Computed values

Crystal; Space group; System; Method; Mean specific surface energy [J/m²]; Directionally averaged mean tensile surface stress f [N/m]
Sr2CaMg; P4mm; (100) surface, ending in SrCa over SrMg and, on the other side, ending in SrMg over SrCa; r2SCAN; 0.54; 0.2
intermetallic BaMg₂Pt₂; I4/mmm; (001) slab, Ba termination above Pt and, on the other side, Pt termination above 2 Mg; r2SCAN; 1.05; 0.3
Sr2Pt3AuSi4; P-4m2; (001) surface, ending in Sr over Pt and, on the other side, ending in Si over PtAu; r2SCAN; 1.13; -0.8
Ag2HgSnTe2Se2; C2; (001) surface, ending in half a plane of Hg over Te; r2SCAN+rVV10; 0.35; 0.3